[DFT-r2SCAN] Ga1 In1 Zn1 Zr1 (space group Pmmm): enthalpy of formation = -0.42 eV atom⁻¹
[r²SCAN+U] F9 K3 Ni2 Zn1 (space group P3̄m1): enthalpy of formation = -2.73 eV atom⁻¹
[DFT-r2SCAN] Nb2VGa2 (space group P4/mbm): enthalpy of formation = -0.35 eV atom⁻¹
[DFT-r2SCAN] Pu2ClF4 (space group R-3m): enthalpy of formation = -3.71 eV atom⁻¹
[DFT-r2SCAN] Ni3 Si7 Sr3 (space group Amm2): enthalpy of formation = -0.49 eV atom⁻¹
[DFT-r2SCAN] Mn4Co8Ga3Si (space group R-3m): enthalpy of formation = -0.29 eV atom⁻¹
[DFT-r2SCAN] Mg2Ag7Al2 (space group Imm2): enthalpy of formation = -0.07 eV atom⁻¹
[DFT-r2SCAN] Al2 Ca2 Mg1 O12 Si3 (space group P1): enthalpy of formation = -3.24 eV atom⁻¹
[DFT-r2SCAN] Hf2 N2 Se1 (space group Immm): enthalpy of formation = -1.86 eV atom⁻¹
[DFT-r2SCAN] Zr6FeAs2 (space group P-62m): enthalpy of formation = -0.71 eV atom⁻¹
[DFT-r2SCAN] Sr4Zn3Al (space group Pmm2): enthalpy of formation = -0.20 eV atom⁻¹
[DFT-r2SCAN] Au1 Mg4 Pt2 (space group R3̄m): enthalpy of formation = -0.73 eV atom⁻¹
[r²SCAN+rVV10] Ba19 In9 N9 (space group C2/m): enthalpy of formation = -0.66 eV atom⁻¹
[r²SCAN+rVV10] Ir2 Nb1 Te6 (space group C2/m): enthalpy of formation = -0.34 eV atom⁻¹
[r²SCAN+rVV10] C₁₂H₉Cl₄N₂O₂ (space group P1̄): enthalpy of formation = -0.19 eV atom⁻¹
[DFT-r2SCAN] Al1 Ca2 (space group Pnma): enthalpy of formation = -0.18 eV atom⁻¹
[r²SCAN+U] Rb3Co2PaO6 (space group C2/m): enthalpy of formation = -2.11 eV atom⁻¹
[r²SCAN+rVV10] tetragonal K2SnCl6 (space group P4/mnc): enthalpy of formation = -1.79 eV atom⁻¹; vs expt.: K2SnCl6 (Fm-3m): formation enthalpy = -1518 kJ/mol (single crystal, 298 K)
[r²SCAN+rVV10] C₁₃H₁₈N₂O₃Sn (space group P1̄): enthalpy of formation = -0.19 eV atom⁻¹
[r²SCAN+rVV10] I5 K4 Tl1 (space group I4/m): enthalpy of formation = -1.50 eV atom⁻¹
[DFT-r2SCAN] La6Au2N (space group P21/c): enthalpy of formation = -0.76 eV atom⁻¹
[r²SCAN+rVV10] Br1 Cl1 Ge1 Pr2 (space group P3m1): enthalpy of formation = -1.81 eV atom⁻¹
[DFT-r2SCAN] Ni1 Pd3 Se6 Tl2 (space group P3̄m1): enthalpy of formation = -0.46 eV atom⁻¹
[DFT-r2SCAN] Co3 Ga3 V2 (space group Immm): enthalpy of formation = -0.21 eV atom⁻¹
[DFT-r2SCAN] Sc3Co2 (space group P-3m1): enthalpy of formation = -0.08 eV atom⁻¹
[r²SCAN+rVV10] vacancy-ordered double perovskite cesium tin(IV) iodide: enthalpy of formation = -1.08 eV atom⁻¹
[r²SCAN+rVV10] C9H21Bi (space group Pc): enthalpy of formation = -0.11 eV atom⁻¹
[DFT-r2SCAN] Zr2TiNi3PdAs4 (space group Pm): enthalpy of formation = -0.83 eV atom⁻¹
[DFT-r2SCAN] Ga1 Mn2 Mo1 (space group P4/mmm): enthalpy of formation = -0.06 eV atom⁻¹
[DFT-r2SCAN] In6 Sn5 Sr1 (space group Immm): enthalpy of formation = -0.06 eV atom⁻¹
[r²SCAN+rVV10] RbAgUSe3 (space group Cmcm): enthalpy of formation = -1.28 eV atom⁻¹
[r²SCAN+rVV10] SrEuBr2F2 (space group P4mm): enthalpy of formation = -3.38 eV atom⁻¹